| Compound | Case | Functional | Remark | Lowest formation energy of an interfacial Mo vacancy (against bulk Mo) [eV] | Lowest formation energy of an interfacial Mo interstitial (against bulk Mo) [eV] |
|---|---|---|---|---|---|
| coincidence interface of Mo(110) with N-terminated wurtzite AlN(000-1) | matched at 6:5 surface cells, rotated by 19.5°, AlN strained by 1.4% and -0.6% | r²SCAN | an idealized interface | 0.63 | 4.67 |
| coincidence interface of Mo(110) with N-terminated TiN(111) | matched at 14:13 surface cells, rotated by 0.8°, TiN strained by 0.2% and -2.7% | r²SCAN | an idealized interface | 1.33 | 3.10 |